PBE0-D3(BJ)//ωB97X-D3(BJ) run on gas-phase ligand exchange between BCl3 and AlH3 to form BHCl2 and AlH2Cl (remark: not checked against measurements) finished: ΔH of reaction at 298 K = -87.2 kJ/mol
RPBE//rev-vdW-DF2 run on cyclo[C(C(CH)(CH3))CHCHC(CH3)(O)CHCH]* + O* → cyclo[C(C(CH)(CH3))CCHC(CH3)(O)CHCH]* + OH* on Ru(10-11) (remark: not checked against measurements) finished: energy of reaction with all species adsorbed separately = 0.04 eV
r2SCAN+rVV10 run on hydroxylated anatase-phase TiO2 (001), terminal OH site density 4.7 per nm², reaction O-H* + (O)2TiCl2* → (O)3TiCl* + HCl (later ligand exchange; following O-H* + TiCl4 → O-TiCl3* + HCl and then O-H* + O-TiCl3* → (O)2TiCl2* + HCl; the grafted Ti is bonded to two O of the surface), 1.28 nm² cell (remark: not checked against measurements; may be largely strain) finished: ΔE_rxn (separated products) = 1.06 eV, ΔE_rxn (adsorbed products, before desorption) = 0.75 eV, energy required to desorb the gaseous product = 0.31 eV
r2SCAN+rVV10 run on Al0.67Sc0.33N with 8.33% cation-site La doping in the layered-hexagonal (h-BN-type) phase, layers held planar, clamped to the wurtzite phase's (0001) plane at 0% biaxial strain, one quasi-random Al28Sc16La4N48 cell (remark: not checked against measurements) finished: cell parameter a = 3.329 Å, c = 4.693 Å